formula  space group  theory  result
Ba7Bi3N2  Cmmm  r²SCAN+rVV10  mean Bader basin volume (Ba) 29.1 Å³; mean Bader basin volume (Bi) 57.1 Å³; mean Bader basin volume (N) 18.9 Å³
Cr7Mn  R-3m  DFT (r2SCAN)  mean Bader basin volume (Cr) 13.2 Å³; mean Bader basin volume (Mn) 13.5 Å³
SrEu2Ti2O7  I4/mmm  DFT (r2SCAN)  mean Bader basin volume (Sr) 15.6 Å³; mean Bader basin volume (Eu) 17.1 Å³; mean Bader basin volume (Ti) 6.7 Å³; mean Bader basin volume (O) 12.8 Å³
Na2AgSb  Cmcm  r²SCAN+rVV10  mean Bader basin volume (Na) 10.7 Å³; mean Bader basin volume (Ag) 31.0 Å³; mean Bader basin volume (Sb) 50.3 Å³
LaPS  Pnma  DFT (r2SCAN)  mean Bader basin volume (La) 20.4 Å³; mean Bader basin volume (P) 23.1 Å³; mean Bader basin volume (S) 26.6 Å³
RuIr3Si2  Pmc21  DFT (r2SCAN)  mean Bader basin volume (Ru) 14.3 Å³; mean Bader basin volume (Ir) 16.6 Å³; mean Bader basin volume (Si) 7.9 Å³
C16H13Cl3N2O3S  P-1  r²SCAN+rVV10  mean Bader basin volume (C) 8.3 Å³; mean Bader basin volume (H) 6.2 Å³; mean Bader basin volume (O) 17.8 Å³; mean Bader basin volume (N) 13.3 Å³; mean Bader basin volume (S) 26.0 Å³; mean Bader basin volume (Cl) 27.8 Å³
AgIrF5  C2/c  DFT (r2SCAN)  mean Bader basin volume (Ag) 19.0 Å³; mean Bader basin volume (Ir) 12.3 Å³; mean Bader basin volume (F) 13.6 Å³
C11H13NO3S  P-1  r²SCAN+rVV10  mean Bader basin volume (C) 9.5 Å³; mean Bader basin volume (H) 6.1 Å³; mean Bader basin volume (O) 18.3 Å³; mean Bader basin volume (N) 11.2 Å³; mean Bader basin volume (S) 5.6 Å³
PrCuIn  P-62m  DFT (r2SCAN)  mean Bader basin volume (Pr) 22.3 Å³; mean Bader basin volume (Cu) 20.5 Å³; mean Bader basin volume (In) 25.7 Å³
V2NiB2  P4/mbm  DFT (r2SCAN)  mean Bader basin volume (V) 8.5 Å³; mean Bader basin volume (Ni) 11.2 Å³; mean Bader basin volume (B) 9.1 Å³
manganostibite (Mn7SbO8(AsO4))  -  r²SCAN+U  mean Bader basin volume (Mn) 10.7 Å³; mean Bader basin volume (Sb) 8.9 Å³; mean Bader basin volume (As) 7.9 Å³; mean Bader basin volume (O) 13.7 Å³